## anion-site S-doped (2.08%) layered hexagonal Zn0.67Mg0.33O, constrained flat, σ = 0, single SQS configuration, Zn32Mg16O47S
r2SCAN+rVV10 results
remark: not checked against measurements
lattice constant a: 3.448 Å
lattice constant c: 4.377 Å